Within r²SCAN on HSE06 geometries, substitutional gold on the aluminum site in AlN (charge 0, spin 1, about C1 symmetry, nucleus: N with 3 Al at 1.86 to 1.89 Å and 1 Au at 2.18 Å, 2.18 Å from the atom with the most spin) (remark: in a test radical the isotropic part was over 25% off the all-electron value) is found to have a ¹⁴N Fermi contact hyperfine constant of 16.6 MHz and a ¹⁴N anisotropic hyperfine constant b (A∥ = a + 2b) of 9.46 MHz. An O atom (bonded to 1 In and 3 Zn; 2.93 Å from the defect) at an O vacancy (charge +2; the missing O was bonded to 1 In and 3 Zn; nearest metals Zn at 2.4 Å, In at 2.4 Å, Zn at 2.5 Å, Zn at 2.7 Å and Zn at 2.9 Å) in amorphous In-Zn oxide (In:Zn = 1:3) was studied in r²SCAN (remark: not checked against measurements; a learned potential made the glass; without the cell's charged background, about 0.2 eV higher per unit of positive charge; with the core hole its sign may differ), where its initial-state contribution to the O 1s binding energy shift from the average over O atoms in the defect-free film equals 0.44 eV and its defect-induced initial-state shift in the O 1s binding energy of the same atom equals 0.30 eV. Within r²SCAN, a Ga atom (bonded to 5 O; 3.16 Å from the defect) at an O vacancy holding one H (charge -1; as H on metal; the missing O was bonded to 1 Ga and 2 Zn; nearest metals Zn at 1.5 Å, Ga at 1.6 Å, Zn at 1.9 Å, Ga at 3.2 Å and Zn at 3.2 Å) in amorphous GaZnO_x (Ga/Zn = 1/2) (remark: not checked against measurements; a learned potential made the glass; metals trap two of the electrons, and in HSE06 such forms are almost never as stable as charge +1; without the cell's charged background, about 0.2 eV higher per unit of positive charge; with the core hole its sign may differ) is found to have an initial-state contribution to the Ga 1s binding energy shift from the average over Ga atoms in the defect-free film of -0.16 eV and a defect-induced initial-state shift in the Ga 1s binding energy of the same atom of 0.01 eV. Within r²SCAN ΔSCF, F on N's site next to Li on Ga's site in wurtzite GaN (P63mc) (charge 0, atom: N with 3 Ga at 1.88 to 1.90 Å and 1 Li at 1.97 Å, 2.0 Å from the defect) (remark: such values missed their lab check) is found to have a N 1s core-level shift relative to the perfect crystal of -1.04 eV, an initial-state contribution to the N 1s core-level shift relative to the perfect crystal of -1.14 eV and a final-state contribution to the N 1s core-level shift relative to the perfect crystal of 0.10 eV. polar orthorhombic (Pca21) ZrO2 with Y on 3.12% of the cation sites, Gd on 3.12% of the cation sites and compensating vacancies on 1.56% of the O sites (stress-free, one quasi-random Zr30YGdO63 cell) was studied in PBEsol, where its one third of the trace of the static dielectric tensor at fixed strain equals 26.6, its ε_11^S (static, a = long axis) equals 22.5, its clamped static relative permittivity along b equals 28.3 and its static dielectric constant along the polar c axis at fixed strain equals 29.1. An In atom (bonded to 5 O at 2.09 to 2.39 Å) in amorphous InZnO_x (In/Zn = 5/1) (sample 3, generated by quenching, no defect introduced) was studied in r²SCAN (remark: such values missed their lab check, which had only other elements; a learned potential made the glass), where its ¹¹⁵In NQCC (C_Q) equals -99 MHz and its asymmetry parameter of the nuclear quadrupole interaction equals 0.66. the reactant complex of the gas-phase protolysis RuCl4 + CH3CH(CH3)OH → Ru(CH3CH(CH3)O)Cl3 + HCl (singlet) was studied in ωB97X-D3(BJ), where its scissile Ru–Cl bond distance equals 2.18 Å, its Mayer bond index of the Ru-Cl bond that the reaction cleaves equals 1.03, its scissile H–O bond distance equals 0.97 Å, its Mayer bond index of the H-O bond that the reaction cleaves equals 0.94, its Ru–O distance (bond formed in the reaction) equals 2.19 Å and its Ru-O Mayer bond order (bond formed by the reaction) equals 0.28. H2O adsorbed on the Rh(211) surface with 1.7 preadsorbed Cp ligands per nm² (1.78 nm² of surface per periodic cell) was studied in optB88-vdW//rev-vdW-DF2 (remark: the same calculation in rev-vdW-DF2 missed its lab check on clean surfaces; the search may have missed a lower arrangement of the layer), where its energy of adsorption (negative = exothermic) equals -0.64 eV. Within HSE06, a chlorine interstitial defect in cubic Zn7MgSe8 (F-43m) (ordered alloy) is found to have a d_min(Cl–Zn), q = +1 of 2.40 Å and a d_min(Cl–Mg), q = -1 of 2.36 Å. a gallium dangling bond back-bonded to three nitrogen atoms near the interface of SiO2 on polar Al0.25Ga0.75N faces (0.6 Å into the Al0.25Ga0.75N from interface 1, the metal face, (0001), of Al0.25Ga0.75N against SiO2, total charge 0, reaction: among the atoms of Ga• + H2S, a step that breaks Ga-O and S-H and forms Al-S, Ga-O and O-H) was studied in LC-ωPBE (remark: one path at one site in one model; a more direct path may be much lower; more than one step, with one saddle converged; not checked against measurements), where its relative energy of the transition state (zero: separated neutral dangling bond and H2S gas molecule) equals 1.06 eV. a single interstitial Sb atom in a-W64B20N16 (initial guess: largest voids, structure relaxed, mean across sites) was studied in RPBE on r²SCAN geometries (remark: not checked against measurements; a learned potential made the glass; the glass settled further at some sites), where its solution energy with respect to elemental bulk Sb equals 2.34 eV. An O atom (neighbours Ga at 1.81 Å (which has 4 O), Ga at 1.84 Å (4 O), Zn at 2.16 Å (4 O)) in amorphous GaZnO_x (Ga/Zn = 1/1) (no defects, quench #1, broadening = 1 eV, energy calibrated to expt. ZnO peak) was studied in r²SCAN with half a core hole (remark: not checked against measurements; a learned potential made the glass), where its peak absorption cross section at the oxygen K edge (1st peak out of 2) equals 1.29 Mb and its X-ray absorption cross-section σ at the 2nd of 2 O K-edge peaks equals 0.47 Mb. Within rev-vdW-DF2, an ordered monolayer of the carboxylic acid C7H5F9O2 (R-COOH → RCOO* + H*, R = 1H,1H,2H,2H-perfluorohexyl, H* on a surface anion) on bare (001) surface of the monoclinic polymorph of HfO2 (surface density 1.9 molecules per nm², 1 in each cell) (remark: not checked against measurements; the surface may rebuild to a lower form; includes a rearrangement of the surface) is found to have a SAM formation energy per molecule vs the unfunctionalized surface and gas-phase precursor (negative if exothermic) of -3.30 eV and a reaction energy per unit area relative to the uncoated surface and gas-phase molecules (negative = favorable) of -6.3 eV/nm². SiMe3(NHSiMe3) adsorbed on fluorinated bixbyite In2O3(111), with 3.4 bridging F per nm² (non-dissociative adsorption, θ = 0.56 nm⁻²) was studied in ωB97M-V//r²SCAN+rVV10 (remark: not checked against measurements), where its adsorption energy, defined as E(adsorbate/surface) − E(surface) − E(free adsorbate) equals -1.20 eV. Within RPBE//rev-vdW-DF2, CH3CH2CH2CH3(ads) → CH3CH2CH2CH2(ads) + H(ads) on Al/Cu-terminated η2-CuAl(001) in the b < c < a axis setting (remark: not checked against measurements) is found to have a reaction energy with each species adsorbed separately of 0.09 eV. the reaction Ru(cymene)(chd)* + O* → Ru(cymene)* + cyclo[CH(O)CH2CH2CHCHCH]* on Ru(10-15) precovered with 5.9 O per nm² (1.69 nm² cell, chd: 1,3-cyclohexadiene, cymene: p-cymene) was studied in optB88-vdW//rev-vdW-DF2 (remark: the same calculation in rev-vdW-DF2 missed its lab check on clean surfaces' barriers; the layer rearranges into a higher form than its reference, and a lower one may exist; an adsorbate's ring lies on the surface, and has nearly left its metal; an adsorbed state may be short-lived; it may split as it lands; the barrier may be far too high, as the path may not begin at the reactant's lowest pose; the search may have missed a lower arrangement of the layer; a lower path, on which other bonds change too, may exist; an earlier saddle may be higher), where its reaction barrier referenced to the separately adsorbed reactants equals 1.82 eV. Within optB86b-vdW on r²SCAN geometries, vacancy-mediated gold diffusion in cubic AlSc (Pm-3m) (substitutional on the Al site, paired with V_Al) (remark: not checked against measurements) is found to have an impurity–vacancy binding energy (positive if attractive) of 0.17 eV. An O atom (neighbours Ga at 1.80 Å (which has 4 O), Ga at 1.82 Å (3 O); 3.84 Å from the defect) at an O vacancy holding one H (charge -1; as H on metal; the missing O was bonded to 2 In, 1 Ga and 1 Zn; nearest metals Zn at 2.0 Å, Ga at 2.1 Å, In at 2.3 Å, In at 2.5 Å and In at 3.2 Å) in amorphous 3:1:1 indium-gallium-zinc oxide was studied in r²SCAN (remark: not checked against measurements; a learned potential made the glass; it may ionize in a larger cell; metals trap two of the electrons, and in HSE06 such forms are almost never as stable as charge +1; without the cell's charged background, about 0.2 eV higher per unit of positive charge; with the core hole its sign may differ), where its initial-state contribution to the O 1s binding energy shift from the average over O atoms in the defect-free film equals -0.88 eV and its defect-induced initial-state shift in the O 1s binding energy of the same atom equals -0.72 eV. Within PBE0-D3(BJ)//ωB97X-D3(BJ), gaseous Re(CH3CH(CH3)O)Cl4 (remark: the singlet is spin-contaminated, so the true gap may be twice this; strong spin-orbit coupling is left out) is found to have a ΔE_ST (singlet minus triplet) of 29.3 kJ mol⁻¹. Within r²SCAN+rVV10, the reaction Si-C + CH3OH → Si-OCH3 + H-C of one molecule with one Si-C bond in hydrogenated amorphous silicon carbide (SiC:H) with 42% H (modelled as Si40C44H60) (mean over 3 typical bonds) (remark: barely checked against measurements; the glass is a bond-switching model; probably about 0.2 eV too low, to judge by coupled cluster on molecules; at some sites a higher saddle may lie on the way) is found to have a saddle-point energy (isolated molecule + pristine glass taken as zero) of 2.97 eV and a transition-state energy above the molecule's lowest state beside the bond of 2.82 eV. A Ga atom (bonded to 4 O at 1.86 to 1.90 Å) in amorphous In-Ga-Zn oxide (In:Ga:Zn = 1:4:1) (defect-free, quenched sample 5) was studied in r²SCAN (remark: such values missed their lab check; a learned potential made the glass; the sign means little, as η is near 1), where its C_Q(⁷¹Ga) equals 17.6 MHz and its asymmetry parameter of the nuclear quadrupole interaction equals 0.91. Within r²SCAN ΔSCF on r²SCAN+rVV10 geometries, a C atom (bonded to 3 H and N; one of 3 alike) of intact adsorbed AlH3(NMe3) on pristine copper (111) substrate (adsorbed at an areal density of 1.14/nm²) (remark: not checked against measurements; at best metastable, as a reacted form is lower) is found to have an initial-state part of the C 1s shift (relative to C bonded to 3 H and N in gaseous AlH3(NMe3), after adding the adsorbate-free surface's work function) of 1.37 eV. Within RPBE, Cu diffusion along the coincidence interface of Ru(0001) with O-terminated α-quartz SiO2(0001) (13:4 surface unit cells, twist angle 13.9°, in-plane strain in SiO2 of -0.9% and -0.9%) (remark: the same calculation in r2SCAN missed its lab check; an idealized interface) is found to have an energy of substitutional Cu relative to the lowest-energy Cu configuration there of 0.00 eV, an energy of substitutional Cu paired with an Ru-site vacancy, relative to the lowest-energy Cu state there of 0.22 eV and an energy of the Cu interstitial/interstitialcy relative to the lowest-energy Cu configuration there of 0.51 eV. gaseous SnMe3(NiPr2) (name: (diisopropylamido)trimethyltin) was studied in B2GP-PLYP-D3(BJ)//ωB97X-D3(BJ) (remark: not checked against measurements), where its vertical ionization potential equals 7.17 eV and its first adiabatic ionization energy equals 6.73 eV. Within r²SCAN+rVV10, the band of the Si-O stretch of OH bonded to Ru and Si (mixed with the Si-O stretch of OH bonded to Si; one mode per cell) at the reacting site before the step O-H* + O-Ru(C5H5)* → (O)2Ru* + CpH (earlier: RuCp2 binds at O-H and loses Cp as CpH) on OH-terminated amorphous SiO2 (4.1 OH nm⁻²) (cell covering 1.5 square nanometres) (remark: one small patch, and a learned potential made the glass) is found to have a d_avg of the bonds involved in the stretching mode of 1.638 Å, an interatomic force constant along the bond axis, from the Cartesian Hessian of 23.7 eV/Å² and a fraction of the band's vibrational character from the assigned motion of 54 %. The gold-manganese pair (Au_{Si}–Mn_{i}) in Si (charge 0, spin 2, about Cs symmetry, nucleus: Si with 4 Si at 2.35 to 2.42 Å and 1 Mn at 2.77 Å, 2.77 Å from the atom with the most spin) was studied in HSE06 (remark: sensitive to the k-mesh; the isotropic part lacks core polarization), where its isotropic hyperfine constant a(²⁹Si) equals -4.92 MHz and its silicon-29 dipolar hyperfine coupling constant (A∥ − A_iso)/2 equals -0.97 MHz. the reaction Hf(N(CH3)2)4(NH3)* → Hf(N(CH3)2)4(NH2)* + H* on Hf/N-terminated HfN(100) was studied in rev-vdW-DF2 (remark: this method puts whole depositions too far uphill), where its reaction energy with each species adsorbed separately equals -1.84 eV. Ge–O bond cleavage in Ge(OGeH3)2(OH)-OGeH3 (a cluster model of GeO2) by H2O2 in aqueous solution with the reagent's O–O bond left intact (1 M etchant, 3 more waters treated explicitly, associative channel) was studied in ωB97M-V/SMD//B3LYP-D4 (remark: this method missed its lab check), where its reactant-complex free energy at 25 °C, referenced to the free reactants equals 18.3 kJ mol⁻¹, its free energy of intermediate 1 (adduct) at 25 °C with respect to the separated reactants equals 70.0 kJ mol⁻¹, its ΔG(IM2) relative to isolated reactants (adduct, T = 25 °C) equals 41.6 kJ mol⁻¹, its Gibbs free energy of TS3 (Ge-O bond cleavage) relative to the separated reactants at 25 °C equals 49.8 kJ mol⁻¹ and its G_rel of the product complex (25 °C, reference: infinitely separated reactants) equals 39.3 kJ mol⁻¹. the reaction HfCp2Cl2* + SiI3* → HfCp2Cl* + SiClI3* on Si-terminated HfSi(210) (axes b < c < a) was studied in rev-vdW-DF2 (remark: this method puts whole depositions too far uphill; an adsorbate has partly split; a pose with a barely broken bond is lower), where its reaction energy with each species adsorbed separately equals 0.67 eV. Within RPBE//rev-vdW-DF2, the reaction Ir(hfac)(CO)2(g) + 15/4 O2(g) → Ir(s) + 5/2 CF2O(g) + 9/2 CO2(g) + HF(g) (hfac: hexafluoroacetylacetonate) (remark: this method missed its lab check, putting depositions too far uphill) is found to have a ΔE_rxn (electronic) of -16.72 eV, a ΔG_rxn (200 °C, each gas at 1 bar) of -19.01 eV, a ΔG_rxn (300 °C, each gas at 1 bar) of -19.47 eV and a ΔG_rxn (400 °C, each gas at 1 bar) of -19.94 eV. loss of one H atom from adsorbed CH3CH(CH3)NH to the surface, forming CH3CH(CH3)N* and H*, on Al-terminated Ni2Al3(10-11) was studied in harmonic transition-state theory on RPBE//rev-vdW-DF2, where its lg(k_fwd/s⁻¹) at 200 °C equals -3.3, its lg(k_fwd/s⁻¹) at 300 °C equals -0.4, its lg(k_fwd/s⁻¹) at 400 °C equals 1.6 and its lg(k_rev/s⁻¹) at 300 °C, site-normalised, unit coverages equals 0.0. Within r²SCAN molecular dynamics, a recoiling F atom in AlF3 (α-AlF3 structure, bonded to 2 Al, 176-atom cell at 0 K, kicked along [-0.81 -0.19 1 0.1], 79° from pointing at a bonded neighbour, on a line that passes 0.8 Å from the F atom 3.3 Å ahead, one trajectory after a recoil of 35.7 eV) is found to have an E_pot(t = 342.26 fs) − E_pot(perfect crystal) of 12.26 eV.